According to r2SCAN-D4//ωB97X-D3(BJ), the gas-phase dissociative ionization e⁻ + ZrCl(OMe)3 → Zr(OMe)3⁺ + Cl + 2 e⁻ (remark: not checked against measurements) has a thermochemical threshold energy at 0 K of 11.03 eV.

According to ωB97M-V//ωB97X-D3(BJ), the gas-phase dissociative ionization e⁻ + WF5(NHtBu) → WF5⁺ + NHtBu + 2 e⁻ (remark: not checked against measurements) has a thermochemical threshold energy at 0 K of 12.32 eV.

At the PBE0-D3(BJ)//ωB97X-D3(BJ) level, the gas-phase dissociative ionization e⁻ + NEtMe2 → CH2NMe2 + CH3⁺ + 2 e⁻ (parent molecule: ethyldimethylamine) shows a thermochemical threshold energy at 0 K of 13.28 eV.

According to ωB97M-V//ωB97X-D3(BJ), the gas-phase dissociative ionization e⁻ + BMe2(OEt) → BMe(OEt) + CH3⁺ + 2 e⁻ (remark: not checked against measurements) has a thermochemical threshold energy at 0 K of 14.18 eV.

At the ωB97M-V//ωB97X-D3(BJ) level, the dissociative (e,2e) ionization of gas-phase W(CO)$_3$(NH$_3$) to CO⁺ and neutral W(CO)$_2$(NH$_3$) (remark: not checked against measurements) shows a thermochemical threshold energy at 0 K of 16.91 eV.

According to PBE0-D3(BJ)//ωB97X-D3(BJ), dissociative electron ionisation of an isolated BClI molecule giving neutral BI, Cl⁺ and 2 outgoing electrons (remark: not checked against measurements) has a thermochemical threshold energy at 0 K of 16.97 eV.

According to r2SCAN-D4//ωB97X-D3(BJ), the dipolar dissociation (DD) channel e⁻ + MoO$_2$H → H⁻ + [MoO$_2$]⁺ + e⁻ (gas phase) (remark: not checked against measurements) has a thermochemical threshold energy at 0 K of 10.98 eV.

At the CCSD(T)//ωB97X-D3(BJ) level, the gas-phase dissociative electron attachment e⁻ + AlMe2Et → AlMe2 + C2H5⁻ (remark: not checked against measurements) shows a thermochemical threshold energy at 0 K of 3.53 eV.